{"formula": "Ag replacing Si at a (011) twin boundary in NiSi (MnP-type)", "case": "solute coverage 1.51 atoms/nm²", "xc": "RPBE", "remark": "not checked against measurements; the solute's site lies off the boundary plane", "segregation energy from the same sort of site in bulk NiSi (negative if bound) at the most stable site [eV]": 0.07}